Computed values

Compound, System, Method, Remark, Result
the reaction CCHC(C)CHO* → CCHC(C)CO* + H* on Ru(10-11), -, r²SCAN+rVV10//rev-vdW-DF2, the same calculation in rev-vdW-DF2 missed its lab check, "intrinsic activation energy of the surface step, from the adsorbed reactant 0.79 eV"
reaction Mo(PhMe)2* → Mo(PhMe)* + PhMe* on Mo(110), -, rev-vdW-DF2, "this method missed its lab check; the path may rise further; only an estimate, as no saddle converged", "intrinsic activation energy of the surface step, from the adsorbed reactant 1.12 eV; transition-state energy referenced to the vapour-phase reactant -0.93 eV"
reaction Rh(acac)(cod)* → Rh(cod)* + acac* on Rh(111) precovered with 0.6 acac per nm², "1.57 nm² cell, acac: acetylacetonate, cod: 1,5-cyclooctadiene", rev-vdW-DF2, this method missed its lab check on clean surfaces' barriers; DFT didn't follow the whole path, "intrinsic activation energy of the surface step, from the adsorbed reactant 0.34 eV; transition-state energy referenced to the vapour-phase reactant -2.31 eV"